Crystal, Symmetry, Case, Theory, Result
La2Zn2Al3, P21/m, "neutral Zn vacancy, 28-atom cell", r2SCAN+SOC, DOS within ~0.4 eV of EF 0.630 states/eV per atom
Co3Pt5, P4/mmm, "palladium replacing platinum (site 3 of 3), 20% Pd-doped", r2SCAN-L, DOS within ~0.4 eV of EF 0.978 states/eV per atom; spin polarization near EF -55.78 %; cell spin magnetic moment 7.648 Bohr magnetons; largest local spin magnetic moment μ_spin 2.059 Bohr magnetons
Y3MoC3, Cmcm, -, HSE06, DOS within ~0.4 eV of EF 0.344 states/eV per atom; G_Hill 67.65 GPa; Young's modulus (Voigt–Reuss–Hill average) 171.2 GPa; Hill-averaged Poisson ratio 0.266
Zr3TiO, Pm-3m, "neutral vacant oxygen site, 35-atom simulation cell", r²SCAN, DOS within ~0.4 eV of EF 0.914 states/eV per atom